At the vdW-DF2 level, RhPSe (space group P2_13, No. 198) shows an average volume per atom of 18.8 Å³/atom.
According to r²SCAN, Mg2Pb3S3Se2 (space group R-3m, No. 166) ((10-10) in-plane biaxial strain of +1%) has a min. optical phonon freq. at Γ (imag. as negative) of 31.75 cm-1.